First-principles data

With r2SCAN+D3(BJ), we obtain for wurtzite BeSe a volume of 17.0 Å^3/atom.